Calculated properties

r²SCAN+rVV10//rev-vdW-DF2 gives Al(CH3CH(CH2)CH3)3 adsorbed on Al/Ni-terminated NiAl(110) precovered with 1.8 acac per nm² (1.64 nm² cell, acac: acetylacetonate) (remark: the same calculation in rev-vdW-DF2 missed its lab check on clean surfaces) an adsorption energy E$_{ads}$ (negative = bound) of -1.36 eV.

HSE06 ΔSCF gives an O atom (bonded to 2 Al at 1.81 to 1.92 Å and 2 Zn at 1.98 to 2.17 Å; 3.4 Å from the defect's centre; at the interface) at N on O's site with added H (charge 0; 1.7 Å into the amorphous InGaZn4O7 from the interface) in a stack of non-crystalline Al$_{2}$O$_{3}$ layer over a non-crystalline InGaZn$_{4}$O$_{7}$ underlayer (remark: atoms' shifts narrowly missed their lab check; one small model of the interface) an E$_{B}$(O 1s, with defect) − E$_{B}$(O 1s, same atom without defect) of 0.10 eV.

r²SCAN ΔSCF on r²SCAN+rVV10 geometries gives an N atom (bonded to 2 C and Si) of intact adsorbed SiH3(NMe2) on 0.5 ML O(3-fold hollow)/Mo(110)-(2×1) (coverage 0.89 × 10¹⁴ cm⁻²) (remark: not checked against measurements; at best metastable, as a reacted form is lower) a core-level N 1s binding-energy shift (relative to N bonded to 2 C and Si in gaseous SiH3(NMe2), after adding the adsorbate-free surface's work function) of -0.60 eV, an initial-state part of the N 1s shift (relative to N bonded to 2 C and Si in gaseous SiH3(NMe2), after adding the adsorbate-free surface's work function) of 1.41 eV and a final-state (screening) part of the N 1s shift (relative to N bonded to 2 C and Si in gaseous SiH3(NMe2), after adding the adsorbate-free surface's work function) of -2.01 eV.

PBEsol on HSE06 geometries gives a Si dangling bond (backed by one Ge, one O and one Si) with added NH2 (charge 0; 0.3 Å into the amorphous SiO2 from the Si0.75Ge0.25/SiO2 interface at the channel's upper face; nearest its centre are N at 0.2 Å, H at 1.1 Å and H at 1.1 Å) in a stack of HfO$_{2}$/SiO$_{2}$/Si$_{0.75}$Ge$_{0.25}$(001) (channel strained to Si) (remark: atoms' shifts narrowly missed their lab check; one small model of the interface; the alloy is an ordered stand-in) a Si 2p ΔBE due to the defect (initial state, single atom, r = 3.2 Å from the defect centre) of -0.07 eV, an initial-state O 1s BE shift due to the defect for the atom with the lower of 2 distinct values 3.3 Å from its center of 0.02 eV, a defect-induced O 1s core-level binding energy shift (initial-state approximation, single atom at 3.3 Å from the defect centre, higher-valued of 2 groups there) of 0.17 eV, a Si 2p ΔBE due to the defect (initial state, single atom, r = 3.4 Å from the defect centre) of 0.04 eV, a Si 2p ΔBE due to the defect (initial state, single atom, r = 3.5 Å from the defect centre) of 0.06 eV and a Si 2p ΔBE due to the defect (initial state, single atom, r = 3.6 Å from the defect centre) of 0.10 eV.

r²SCAN on r²SCAN+rVV10 geometries predicts that the 180° domain wall on (010) in polar orthorhombic (Pca21) Zr0.875Ti0.125O2 (with the tetragonal pattern reversed and the polar layers in register, which is locally Pbca, one random arrangement of 168 sites) (remark: not checked against measurements) has a domain wall formation energy (DWE) of 12 mJ/m² and a mean domain-wall migration barrier for a flat wall moving one step, oxygen crossing the cation plane of 183 mJ/m².

rev-vdW-DF2//r²SCAN+rVV10 gives the removal of one surface atom as CoI3(g) on (111) surface of CoSi$_{2}$, terminated by a Si-Co-Si trilayer and initially bare, after adsorbing 8.2 I per square nanometre (periodic surface cell, 1.10 nm² in area) (remark: not checked against measurements; an upper bound) a lowest removal energy found among the sites, with any ligands supplied by the surface of 4.64 eV.

HSE06 hybrid DFT gives interstitial H near the Ge(001)/Al$_{2}$O$_{3}$ interface (0.2 Å into the Ge from interface 1, the upper (001) face of Ge against Al2O3, bonded to 1 O at charge +1, bonded to 1 Ge at charge -1) (remark: one site in one model) a total spin magnetic moment (q = 0) of 1 Bohr magnetons, a shortest bond length of the H atom, to Ge, charge state 0 of 1.524 angstrom, an atomic charge of H in the intrinsic atomic orbital basis, charge state 0 of -0.05 e and a highest Hirshfeld atomic spin density, on Ge, q = 0 of 0.24 Bohr magnetons.

RPBE//r²SCAN+rVV10 predicts that the reaction SiH2Cl2(g) + H* → SiH2Cl* + HCl(g) (exchange with a surface group; the molecule's Cl atom bonds to the surface group's H atom, and the rest of the molecule stays on the surface) at a surface In atom on H-covered InN(0001) surface (H coverage of 3/4 monolayer, surface supercell of 1.30 nm²) (remark: not checked against measurements; other bonds change too) has a transition-state energy relative to an intermediate of 1.22 eV, an E$_{TS}$ relative to separated reactants of 1.00 eV, a reverse activation barrier with an intermediate as starting state of 0.74 eV and an overall energy barrier including desorption (largest rise from any state to a later one) of 1.22 eV.